{"compound": "(0001) face of beta-Si3N4 carrying 6.0 NH2 sites and 6.0 NH sites per nm²", "system": "cell's unreacted N-H bonds (16, held in place) around the step N-HfCl3* + NH3 → N-HfCl2(NH2)* + HCl (earlier: HfCl4 binds at N-H and loses Cl as HCl), cell area 1.5 nm²", "method": "PBEsol Born charges", "remark": "not checked against measurements; the product may have lower forms; rough, from few k-points", "summed infrared intensity of their stretches (after the step, field normal to the surface) [km/mol]": 108}
{"compound": "subsurface interstitial Cl under the Si-terminated CoSi2(111) surface", "system": "2.0 Cl atoms/nm², most stable site up to 2.58 Å deep", "method": "RPBE on rescaled rev-vdW-DF2 geometries", "remark": "the same calculation in rev-vdW-DF2 missed its lab check on pure metals; the thin clean slab is slightly more stable with its upper planes slid; metastable, as a structure with a displaced host atom lies over 1 eV lower", "absorption energy (Cl taken from gaseous HCl minus ½ H2, negative if exothermic) [eV]": 5.77, "energy relative to Cl on the surface [eV]": 6.44}
{"compound": "gaseous BH(PH3)", "system": "name: hydrido(phosphine)boron", "method": "ωB97M-V//ωB97X-D3(BJ)", "ground-state spin multiplicity": 3}
{"compound": "Σ3 (112)[1-10] symmetric tilt grain boundary in rock-salt TaC", "method": "RPBE", "remark": "not checked against measurements", "work of separation [J/m²]": 3.89}
{"compound": "gas-phase oxidative addition Ru(Me-amd)2(CO) + H2O → RuH(Me-amd)2(OH)(CO)", "system": "Me-amd: N,N'-dimethylacetamidinate", "method": "ωB97X-D3(BJ)", "Hirshfeld charge on the Ru in the product [e]": 0.52}
{"compound": "reaction MoCl4* + H* → MoCl3* + HCl* on Mo(110) precovered with 10.7 H per nm²", "system": "surface cell area 1.12 nm²", "method": "harmonic transition-state theory on rev-vdW-DF2", "remark": "this method missed its lab check on clean surfaces' barriers; it may split as it lands; the barrier may be too high, as the path starts above the reactants' lowest state; only an estimate, as no saddle converged; may be too fast, as any rise to the separated fragments isn't counted", "log10 of the forward rate constant in s⁻¹ (200 °C, per site at unit coverages)": -13.7, "log10 of the forward rate constant in s⁻¹ (300 °C, per site at unit coverages)": -8.9, "log10 of the forward rate constant in s⁻¹ (400 °C, per site at unit coverages)": -5.5}
{"compound": "gaseous CF3C≡CH", "system": "name: 3,3,3-trifluoropropyne", "method": "ωB97X-D3(BJ)", "C-H bond length [Å]": 1.067, "shortest C-C bond length [Å]": 1.194, "longest C-C bond length [Å]": 1.470, "C-F bond length [Å]": 1.341}
{"compound": "a-Al2O3 (7.2 OH/nm²)", "system": "reaction C6H4N3* + H2 → benzotriazole + H* at a full inhibitor layer of benzotriazole (bound by benzotriazole + OH* → C6H4N3* + H2O; 3.6 per nm²), 1.11 nm² supercell", "method": "HSE06-D3(BJ)//r2SCAN+rVV10", "remark": "r2SCAN+rVV10 missed its lab check on layers' densities and losses; includes a surface proton's move; one patch of a glass that a learned potential made; other bonds change too; the slab has a lower form", "activation barrier (from the adsorbed state) [eV]": 1.58}
{"compound": "Si-N cleavage by F⁻(aq) + NH4⁺(aq) in Si(OH)3-N(SiH3)2 (SiN cluster model)", "system": "microsolvated by 3 additional H2O, c(preassociated etchant) = 1 mol/L, associative path", "method": "r2SCAN-D4/SMD//B3LYP-D4", "remark": "this method missed its lab check", "Gibbs energy of the product complex relative to the separated reactants (25 °C) [kJ/mol]": -9.9}
{"compound": "Ge(100)-(2×1):H with one H per dimer atom", "system": "reaction Ge-H* + PCl3 → Ge-Cl* + PHCl2, 1.28 nm² supercell", "method": "r2SCAN+rVV10", "length of the new Ge-Cl bond in the product [Å]": 2.19}
{"compound": "gaseous YH⁻", "system": "doublet, anion of: yttrium monohydride", "method": "ωB97X-D3(BJ)", "Y-H distance [Å]": 2.053}
{"compound": "hexagonal Sn3Hf5", "space_group": "P63/mcm, no. 193", "system": "crystal structure from r2SCAN", "method": "LAK + Boltzmann transport with a constant relaxation time", "remark": "the same calculation in r2SCAN missed its lab check on Hall coefficients for a constant mean free path", "ordinary weak-field Hall coefficient at 295 K (negative if electron-like) (field along a) [×10⁻¹⁰ m³/C]": -0.759, "ordinary weak-field Hall coefficient at 295 K (negative if electron-like) (field along c) [×10⁻¹⁰ m³/C]": 11.8, "ordinary weak-field Hall coefficient at 295 K (negative if electron-like) (averaged over directions) [×10⁻¹⁰ m³/C]": 3.42}